Computed values

formula, space group, case, method, remark, result
Na3AgS2, Ibam, +0.5% biaxial strain in the (001) plane, RPBE, doubtful, directionally averaged hole effective mass (harmonic mean) 1.481 m_e
strontium aluminum zirconium oxide (SrAl2ZrO6), "I-42m, tetragonal", -, DFT (PBEsol), -, average volume per atom 10.0 A^3/atom
intermetallic Co4Ag5Sn3, "P3m1, trigonal", -, DFT (PBEsol), -, volumetric mass density 10.04 g/cc; mean NN distance 2.594 Å; a-axis length 4.414 Å; unit-cell edge length c 11.09 Å; Co-site bond distance averaged over the first neighbor shell 2.804 Å
Ru2IrNiSi8, P2/m, "+1% biaxial strain in the (001) plane, other dimensions held", DFT (PBEsol), -, DOS near E_F (about ±0.4 eV) 0.434 states/eV per atom; ΔE vs. the undeformed cell 3.139 meV per atom; direction-averaged in-plane stress σ_ip (positive for tension) 3.549 GPa
Sn2SSe3, P-3m1, P-3m1 order with 12% unlike pairs, PBEsol+D3(BJ), doubtful: it relaxed to a cell whose proportions differ from the given one's by over 8%, calculated lowest direct bandgap 0.482 eV
CdZn5Se3Te3, "P3m1, trigonal", -, Stillinger-Weber (force field), without LO-TO splitting, top zone-centre optical mode 316 cm^-1
Al2B2N3As, "P-6m2, hexagonal", -, DFT-LDA, -, average electron effective mass 0.14 m_e
cadmium aluminum hafnium oxide (CdAl2HfO6), "P-3m1, trigonal", +1.5% (0001) biaxial strain, DFT (PBEsol), -, calculated electronic band gap 1.67 eV
PbSi6C7, "R3m, rhombohedral", -, DFT (PBE), -, enthalpy of formation 0.11 eV/atom
chromium tin arsenide (Cr3SnAs7), "P-1, triclinic", -, DFT (PBE), -, maximum spin magnetic moment on a single atom 3.190 Bohr magnetons
ZnSiPAs, "I2_12_12_1, orthorhombic", -, PBE+D3(BJ), doubtful: it includes the strain energy of another functional's geometry, enthalpy of formation -0.22 eV/atom
SnBi, I-4m2, +2.4% biaxial strain in the (100) plane, DFT (PBE), -, wavenumber of the lowest-lying optical phonon at the Brillouin zone centre (negative if imaginary) 35.56 cm^-1
aluminum gallium selenide (Al3GaSe6), "R3, rhombohedral", -, DFT (PBEsol), -, average volume per atom 20.6 A^3/atom
tantalum niobium nitride (Ta2Nb3N5), "Immm, orthorhombic", -, MACE-MPA-0 (machine-learned potential), without LO-TO splitting, top zone-centre optical mode 524 cm^-1
Sb, "Fm-3m, cubic", -, DFT (PBE), -, DOS near E_F (about ±0.2 eV) 0.719 states/eV per atom; average band velocity magnitude at E_F 13.43 10⁵ m/s
MoReS3Se, P3m1, -, HSE06 hybrid DFT, -, magnetization M 0.06 Bohr magnetons per atom